Calculated properties

Compound, Symmetry, System, Functional, Remark, Result
the reaction H2* → 2 H* on Rh(111) precovered with 2.5 (Cp) per nm², -, 1.57 nm² cell, r2SCAN+rVV10//rev-vdW-DF2, the same calculation in rev-vdW-DF2 missed its lab check on clean surfaces' barriers; the slab's lower magnetic state isn't used; the top lies below the separated reactants or products, reverse reaction barrier with respect to separately adsorbed products 0.72 eV; energy of the activated complex relative to the reactant in the gas phase -0.42 eV
N_O defect in a-In-Ga-O (In/Ga = 1/5), -, "O site, first coordination shell in the undefected structure: 3 Ga at 1.84, 1.84, 1.92 Å", DD-PBE0, "a learned potential made the glass; not checked against measurements, and a related check on crystals missed; a single hole may be bound too weakly; one site in one model; includes a lasting rearrangement of the glass", correlation energy U including structural relaxation -0.23 eV
fluorinated monoclinic HfO2(-111) with a surface F density of 18.3 × 10¹⁴ cm⁻², -, "surface Hf atom (bonded to 3 O and 3 F, and to Cl of the adsorbate; 2.2 Å below the adsorbate-free surface's top heavy atom) beside intact adsorbed SiMe3Cl, θ = 0.76 nm⁻²", r2SCAN+rVV10, "the surface is metastable, as it has a lower form; a bond of the surface opens", shortest Hf–O bond length 1.96 Å; d_max(Hf–O) 2.12 Å; shortest Hf–F bond length 2.03 Å; d_max(Hf–F) 2.20 Å; interatomic distance of the Hf-Cl bond (substrate to adsorbate) 2.65 Å
elementary step NH3* → NH2* + H* at the Ni/Si-terminated (111) surface of NiSi, -, -, rev-vdW-DF2, -, "d(N–H) at the transition state for the bond being cleaved 1.49 Å; ν‡ (magnitude of the imaginary frequency, fixed slab) 1210 cm-1; net QTAIM charge on the adsorbate in the transition state -0.58 e; ZPE correction to E_a,fwd -0.20 eV"
gas-phase reaction GaF2(OH) → GaF(OH) + F, -, -, a collision-limit estimate on CCSD(T)//PBE0-D3(BJ), not checked against measurements, "maximum possible log10 k∞ at 200 °C, k∞ in s⁻¹ -39.8; maximum possible log10 k∞ at 300 °C, k∞ in s⁻¹ -29.9; maximum possible log10 k∞ at 400 °C, k∞ in s⁻¹ -22.9"
"β-Si3N4(0001) with mixed OH/NH termination (6.0 and 6.0 groups per nm², respectively)", -, "reaction O-[C4H12NSi]* + Ru(EtCp)2 → O-Ru(EtCp)* + [C4H12NSi]EtCp (Ru(EtCp)2 = bis(ethylcyclopentadienyl)ruthenium) at a full inhibitor layer of bis(dimethylamino)dimethylsilane (bound by SiMe2(NMe2)2 + H* → SiC4H12N* + C2H7N; 2.0 per nm²), 1.50 nm² of surface per supercell", optB88-vdW//r2SCAN+rVV10, "not checked against measurements; from a constrained structure, not a true saddle; the slab has a lower form", transition-state energy referenced to the reactants at infinite separation 7.38 eV; energy barrier with respect to the adsorbed state 8.18 eV
interstitial O in amorphous In-Ga-Zn oxide (In:Ga:Zn = 1:3:6), -, "at a site where it rests at charge 0 as a peroxide ion, with O bonded to Ga at 1.88 Å, Zn at 2.04 Å, and O bonded to Ga at 1.99 Å, Zn at 2.00 Å, Fermi level at the conduction band minimum, against ½O2", DD-PBE0, "a learned potential made the glass; not checked against measurements, and a related check on crystals missed; one site in one model", E^f (q = 0) 1.22 eV; E^f (q = -2) -1.83 eV
wz-GaN with a cation-site B concentration of 4.17%, -, "(0001) film, +2% biaxial strain, one Ga46B2N48 SQS, single-domain", LDA, the same calculation in r2SCAN+rVV10 missed its lab check, "piezoelectric charge constant d33,f of a clamped film, perpendicular to the film plane 2.69 pm/V"
amorphous Ta2O5 with 4.7 OH per nm², -, "reaction Mo(C6H6)2 → Mo(C6H6)* + C6H6, 1.27 nm² cell, gas at 10 Pa", transition-state theory on HSE06-D3(BJ)//r2SCAN+rVV10, r2SCAN+rVV10 missed its lab check on sticking probabilities; a lower path may exist; a structure isn't fully relaxed; one patch of a glass that a learned potential made; the adsorbed product is no minimum; the products lie above the transition state; the slab has a lower form; with estimated vibrations, "log10 of the net rate per site in s⁻¹ at 150 °C, for this reaction in the absence of competing ones -18.5; log10 of the net rate per site in s⁻¹ at 250 °C, for this reaction in the absence of competing ones -12.7; log10 of the net rate per site in s⁻¹ at 350 °C, for this reaction in the absence of competing ones -10.1; log10 of the net rate per site in s⁻¹ at 450 °C, for this reaction in the absence of competing ones -8.3"
the Σ9 (111)/(-1-15)[1-10] asymmetric tilt grain boundary in fluorite NiSi2, -, -, r²SCAN, not checked against measurements; a lower structure may exist, GB energy 0.74 J/m^2; V_xs/A 0.54 Å
Pd2Tl, "Pnma, #62", "relaxed using the r2SCAN functional, b the shortest axis and c the longest", HSE06 + Boltzmann transport with a constant relaxation time, the same calculation in r2SCAN missed its lab check on Hall coefficients for a constant mean free path; so anisotropic that a polycrystal's value can lie far from the mean, "295 K ordinary Hall coeff. (low field, B along a, − for electrons, + for holes) 0.262 ×10⁻¹⁰ m³/C; 295 K ordinary Hall coeff. (low field, B along b, − for electrons, + for holes) -1.94 ×10⁻¹⁰ m³/C; normal Hall coefficient at 295 K in a weak magnetic field parallel to c (negative for n-type conduction) 2.99 ×10⁻¹⁰ m³/C; ordinary Hall coefficient R_0 in the weak-field limit at 295 K, averaged over directions (negative for electron-like carriers) 0.437 ×10⁻¹⁰ m³/C"
a free-standing (011) film of 4 cation layers cut from polar orthorhombic (Pca21) ZrO2, -, "polar axis c, with 1 × (F⁻ added on the positive face and O replaced by F on the negative face) per 38 Å² cell", r2SCAN+rVV10, not checked against measurements, in-plane surface stress τ in the direction of the 5.27 Å cell vector (positive in tension) -0.66 N/m; in-plane surface stress normal to the 5.27 Å lattice vector (positive = tensile) 3.30 N/m; magnitude of the surface stress f_xy (x along the 5.27 Å cell edge) 0.05 N/m